[r2SCAN+rVV10] pristine β-Ga2O3(010), surface Ga atom (bonded to 3 O, and to S of the adsorbate; 0.1 Å below the adsorbate-free surface's top heavy atom) beside intact adsorbed EtSH, coverage 0.73 per nm² (remark: the surface is metastable, as it has a lower form; at best metastable, as a reacted form is lower): minimum Ga–O bond length = 1.76 Å, longest Ga-O bond distance = 1.87 Å, bond length between surface Ga and adsorbate S = 2.38 Å
[r2SCAN] amorphous ternary oxide containing indium and zinc in a mole ratio of 1 to 1, In atom (bonded to 5 O; to 6 O without the defect; 2.39 Å from the defect) at an O vacancy (charge 0; the missing O was bonded to 4 In; nearest metals In at 1.4 Å, In at 2.0 Å, In at 2.4 Å, In at 2.5 Å and Zn at 3.3 Å) (remark: not checked against measurements; a learned potential made the glass; with the core hole its sign may differ): initial-state ΔBE(In 1s) vs. the In mean in the defect-free film = 0.28 eV, In 1s binding energy shift in the initial-state approximation, relative to the same atom without the defect = 0.39 eV
[RPBE//r2SCAN+rVV10] I-covered Ge(100) at 7.8 I atoms/nm², starting from the clean p(2×2) buckled-dimer surface, reaction 1/2 I2(g) → I(surface), 1.28 nm² cell (remark: r2SCAN+rVV10 missed its lab check on metals; a rebuilt layer, which a real surface needn't reach): coverage-averaged reaction energy, 0 → this coverage = -0.73 eV, mean reaction energy between 6.2 nm⁻² and this coverage = 0.21 eV
[rev-vdW-DF2] surface step Ir(acac)(CO)2* → Ir(acac)(CO)* + CO* on B-precovered Ir(111) (23.0 B/nm²), 1.61 nm² cell, acac: acetylacetonate (remark: this method missed its lab check on clean surfaces' barriers; the layer has a lower arrangement that the search missed; the barrier may be far too high, as the path may not begin at the reactant's lowest pose; the surface itself rearranges; the search may have missed a lower arrangement of the layer; it binds differently on the clean surface): change in apparent activation energy relative to the clean surface, both measured from the gas phase = 0.67 eV
[rev-vdW-DF2] bare monoclinic HfO2(-111), ordered monolayer of the carboxylic acid C7H5F9O2 (R-COOH → RCOO* + H*, R = 1H,1H,2H,2H-perfluorohexyl, H* on a surface anion), 2.29 molecules per nm², 1 per cell: number of gauche defects in the chains = 0 per cell, mean count of surface attachment bonds = 2 per molecule, average adsorbate–substrate bond length d(O–Hf) = 2.20 Å
[LAK on r2SCAN geometries] amorphous ternary oxide containing indium and zinc in a mole ratio of 2 to 1, Zn atom (bonded to 5 O at 1.90 to 2.21 Å), defect-free, quenched sample 6 (remark: such values missed their lab check; a learned potential made the glass): ⁶⁷Zn quadrupolar coupling constant C_Q = 13.7 MHz
[HSE06] ordered Hf0.5Zr0.5O2 in Pc, Si_Hf-O_i pair, polar orthorhombic phase, Hf and Zr in alternate (001) planes, charge -1, spin 1/2, about C1 symmetry, nucleus: O with 1 O at 1.98 Å, 1 Hf at 2.04 Å and 2 Zr at 2.16 to 2.20 Å, 1.98 Å from the atom with the most spin (remark: this charge is never the stable one): isotropic part of the ¹⁷O hyperfine tensor = -64.0 MHz, axial component of the ¹⁷O hyperfine tensor, (A∥ − A_iso)/2 = -76.9 MHz, ¹⁷O quadrupolar coupling constant C_Q = -6.53 MHz, η_EFG = 0.26, Voronoi spin population of the atom = 0.466 electrons, PAW-sphere s spin population of the atom = 0.011 electrons
[HSE06] zircon-type HfSiO4, La_Hf-Ti_Hf pair, charge +1, spin 1, about C1 symmetry, nucleus: Si with 4 O at 1.60 to 1.64 Å, 1.64 Å from the atom with the most spin (remark: the isotropic part lacks core polarization): weakest principal silicon-29 hyperfine coupling = 12.3 MHz, intermediate-magnitude principal value of the ²⁹Si hyperfine tensor = 13.8 MHz, silicon-29 hyperfine interaction along the principal axis of strongest coupling = 14.1 MHz
[RPBE//r2SCAN+rVV10] initially bare anatase TiO2(001), after adsorbing 7.0 HCl per nm², reaction HCl(g) → HCl(surface, split or whole), 1.28 nm² cell (remark: not checked against measurements; a rebuilt layer, which a real surface needn't reach; the starting surface has a lower form): coverage-averaged reaction energy, 0 → this coverage = -0.64 eV, mean reaction energy between 5.5 nm⁻² and this coverage = -0.06 eV
[TASK] a regular Si-Si bond with added 2 H near the interface of Si4O5N2 on Si(001), 1.0 Å into the Si from interface 1 (remark: one site in one model; a metastable level in HSE06; its rebonding leaves an atom further out short of a bond; the defect moves or rebonds away from this site; the same calculation in HSE06 missed its lab check): Fermi energy relative to the Si VBM at which charge states +2 and +1 are equally stable = 0.33 eV
[r2SCAN+rVV10] β-ZrF4(100) with one extra ZrF4 unit, ligand transfer F* + SiCl4 → Cl* + SiFCl3, which hands Cl to the added Zr atom (originally bonded to 6 F; already with 1 Cl in place of as many F), 1.54 nm² cell: TS Bader partial charge on the reacting Zr atom = 2.74 e, TS Bader partial charge on the reacting F atom = -0.81 e, TS Bader partial charge on the reacting Si atom = 3.04 e, TS Bader partial charge on the reacting Cl atom = -0.66 e
[ωB97M-V/SMD//B3LYP-D4] OH⁻-mediated scission of the B–N bond in B(NH2)2–NHB(NH2)2 in water (boron nitride cluster model), 3 further explicit waters, etchant at 1 mol/L, associative path (remark: this method missed its lab check): Gibbs free energy change from the separated reactants to the product complex at 25 °C = -2.4 kJ mol⁻¹
[rev-vdW-DF2] α-cristobalite SiO2(101) surface with 4.9 single silanol groups per nm², band of the scissor of NH2 bonded to N (one mode per cell) at the reacting site after the step O-MoCl4* + N2H4 → O-MoCl3(NHNH2)* + HCl (earlier: MoCl5 binds at O-H and loses Cl as HCl), 1.6 nm² cell (remark: not checked against measurements; the product may have lower forms): IR intensity per cell with the field normal to the surface = 6.6 km/mol
[r2SCAN + transition-state theory] interstitial O in amorphous In-Ga oxide (In:Ga = 1:5), mean over sites (remark: a learned potential made the glass; not checked against measurements; it may sooner change its charge at most sites; a lower hop is often missed): log10 Γ for the lowest-barrier hop of the O–O bond onto a different pair of O, Γ in s⁻¹, q = 0, 100 °C = -0.5, log10 Γ for the lowest-barrier hop of the O–O bond onto a different pair of O, Γ in s⁻¹, q = 0, 250 °C = 3.4, log10 Γ for the lowest-barrier hop of the O–O bond onto a different pair of O, Γ in s⁻¹, q = 0, 400 °C = 5.6
[HSE06 on r2SCAN+rVV10 geometries] ZrO2, polar orthorhombic phase (Pca21), clamped to the polar phase's (011) plane at 0% biaxial strain, in its own lowest orientation (remark: not checked against measurements): energy above the polar Pca2_1 film = 0.0 meV per formula unit
[r2SCAN] cubic AlSb in F-43m, (111)-oriented surface, 21.4 Å slab, with a stepped cut in a cell of 8.73 × 8.73 Å at 60°, on one of the slab's two faces, for the Sb atom 1.19 Å below the outermost atom (remark: the clean faces are a reconstruction, which may need heat to form; may depend on the slab's thickness): net Bader charge = -1.62 e, d_min(Sb-Al) = 2.679 Å
[CCSD(T)//ωB97X-D3(BJ)] ligand-exchange pathway from HfHF3 + SiH4 to HfH2F2 + SiH3F in the gas phase (remark: not checked against measurements; the saddle lies below the separated products; its basis overbinds saddles with such heavy atoms, so the barrier is probably too low): Δ‡H at 298 K (singlet PES, referenced to separated reactants) = 96.3 kJ mol⁻¹
[r2SCAN] Ni substituting for Al at the Σ7 (321)[-111] symmetric tilt grain boundary in CsCl-type RuAl, substituting for Al 1.3 Å from the boundary plane, one solute atom per 1.00 nm² (remark: not checked against measurements): bulk-to-segregation-site energy difference for the solute, substitutional in bulk RuAl as reference (negative = exothermic segregation) = -0.22 eV
[r2SCAN] amorphous In-Ga-Zn-O (In:Ga:Zn = 10:1:1), H atom (neighbours Ga at 1.64 Å (which has 4 O), In at 2.16 Å (5 O); nearest O at 2.61 and 2.66 Å) at an O vacancy holding one H (charge 0; as H on metal; the missing O was bonded to 3 In and 1 Ga; nearest metals Ga at 1.8 Å, In at 2.3 Å, In at 2.5 Å, In at 2.8 Å and In at 3.5 Å) (remark: not checked against measurements; a learned potential made the glass; it may ionize in a larger cell; this form is never the stable one in HSE06): isotropic hyperfine constant A_iso of ¹H = 24.5 MHz, ¹H hyperfine coupling tensor principal component (smallest in magnitude) = 21.9 MHz, ¹H hyperfine interaction along the principal axis of second-strongest coupling = 22.7 MHz, principal hyperfine parameter A_ii of ¹H (largest in magnitude) = 29.0 MHz
[r2SCAN+rVV10] freestanding (111)-oriented monoclinic Hf0.5Zr0.5O2 (P21/c) thin film with a thickness of 6 cation layers, Hf and Zr in alternate planes, bare, doped with 1 La for Hf and 1 interstitial H per 49 Å² cell, dopants in the outermost cation layer (remark: not checked against measurements; the k-mesh can miss a band edge): dopant-side surface ionization potential = 6.18 eV, E_vac − E_VBM at the far surface = 7.18 eV, electron affinity E_ea of the film face nearer the dopant atoms = 1.88 eV, far-side electron affinity = 2.88 eV, calculated bandgap (counting any surface states) = 4.30 eV
[r2SCAN] bixbyite In2O3 in Ia-3, Sn on In's site next to a vacancy of In, on the In site with 6 O neighbours at a mean 2.18 Å and the In site with 6 O neighbours at a mean 2.19 Å, net spin 1 μB at charge +1 and 0 μB at charge 0 (remark: one charge is never the lowest (negative U); a lower electronic state was found; the host also self-traps holes; from an extrapolated curve; such barriers missed their lab check, and real ones can be far lower): classical barrier to hole trapping by the defect in charge state 0, from configuration-coordinate curves = 0.00 eV
[RPBE-D3//r2SCAN+rVV10] adsorbed Si2H6 on Si(111):Cl with every surface Si site bearing one Cl, coverage 0.87 per nm², intact (remark: not checked against measurements; at best metastable, as a reacted form is lower in r2SCAN+rVV10): E_ads (negative for stable adsorption) = -0.21 eV
[optB88-vdW//rev-vdW-DF2] reaction Rh(C2H4)2Cp(g) + 1/2 CH3OH(g) → Rh(s) + CpH(g) + 2 C2H4(g) + 1/2 HCHO(g) (remark: this method missed its lab check, putting depositions too far uphill): reaction energy without zero-point or thermal corrections = 0.80 eV, Gibbs reaction energy at 200 °C, all gases at 1 bar each = -0.86 eV, Gibbs reaction energy at 300 °C, all gases at 1 bar each = -1.17 eV, Gibbs reaction energy at 400 °C, all gases at 1 bar each = -1.47 eV
[ωB97M-V/SMD//B3LYP-D4] the aqueous cleavage of the Si-Si bond of SiH2F-SiH3 (a cluster model of silicon) by water (helped by NH3), 3 further explicit waters, etchant at 1 mol/L, associative path (remark: this method missed its lab check): Gibbs free energy barrier at 25 °C (largest rise from the reactants or any preceding minimum) = 40.7 kJ mol⁻¹, base-10 logarithm of the per-bond Eyring rate in s⁻¹ at 25 °C and an etchant concentration of 1 mol L⁻¹ = 5.7, dilute-limit log k at 25 °C (k = second-order Eyring rate constant per bond in M⁻¹ s⁻¹) = 5.7
[HSE06 on r2SCAN geometries] amorphous In-Zn oxide (In:Zn = 5:1), O atom (bonded to 3 In; 3.28 Å from the defect) at an O vacancy holding one H (charge +1; as H on metal; the missing O was bonded to 4 In; nearest metals In at 2.0 Å, In at 2.4 Å, In at 2.5 Å, In at 2.7 Å and Zn at 3.1 Å) (remark: such values missed their lab check; a learned potential made the glass): ¹⁷O C_Q = 5.28 MHz
[LAK on r2SCAN geometries] GaSb (F-43m) with Bi on 3.12% of the Sb sites (5.5×10²⁰ cm⁻³), periodic array of neutral dopants, at the undoped r2SCAN+rVV10 lattice, no spin-orbit coupling (remark: the same calculation in HSE06 missed its lab check): calculated E_g(doped) − E_g(undoped), taken between host-like band edges = -0.054 eV
[optB88-vdW//rev-vdW-DF2] Ni(iPr-amd)2 adsorbed on Al/Ni-terminated NiAl(110) precovered with 21.9 Ni per nm², 1.64 nm² cell, iPr-amd: N,N'-diisopropylacetamidinate (remark: the same calculation in rev-vdW-DF2 missed its lab check on clean surfaces): adsorption energy (negative values indicate binding) = -4.81 eV
[HSE06] 4H-SiC, S_C-Ti_Si pair, in its lowest form at each charge (remark: not checked against measurements): lowest eigenvalue of the elastic dipole tensor in charge state +1, with the Fermi level at the VBM (positive for lattice expansion) = 7.9 eV, elastic dipole P_mid (intermediate eigenvalue, positive for outward expansion of the crystal), charge +1, E_F = VBM = 26.9 eV, largest principal value of the elastic dipole tensor in charge state +1 with the Fermi level at the VBM (positive for lattice expansion) = 28.8 eV
[CCSD(T)//ωB97X-D3(BJ)] the gas-phase insertion CrO2Cl2 + SiCl2 → CrO2(SiCl3)Cl (remark: the same calculation in ωB97M-V missed its lab check on transition metals' reaction enthalpies; a species has a lower, rearranged form): enthalpy change from reactants to products at 298 K = -193.4 kJ mol⁻¹
[r2SCAN] amorphous ternary oxide containing indium and gallium in a mole ratio of 2 to 1, In atom (neighbours O at 1.99, 2.06, 2.09, 2.22 and 2.52 Å; nearest metal Ga at 2.99 Å; 2.46 Å from the defect) at an O vacancy (charge +2; the missing O was bonded to 4 In; nearest metals In at 2.3 Å, In at 2.4 Å, In at 2.5 Å, In at 2.8 Å and In at 3.0 Å) (remark: such values missed their lab check, which had only other elements; a learned potential made the glass): ¹¹⁵In quadrupolar coupling constant C_Q = -355 MHz, quadrupolar asymmetry = 0.49
[RPBE] Nb in Im-3m, Li on Nb's site (remark: the same calculation in PBEsol missed its lab check): principal value of the isotropic elastic dipole tensor, P (positive = expansive) = -2.5 eV
[ωB97M-V//ωB97X-D3(BJ)] W(C2H5)Cl4···Al(C2H5)2Cl product complex formed by gas-phase ligand exchange between WCl5 and Al(C2H5)3, doublet (remark: not checked against measurements; strong spin-orbit coupling is left out): ΔH_298 with respect to the isolated reactants = -177.7 kJ mol⁻¹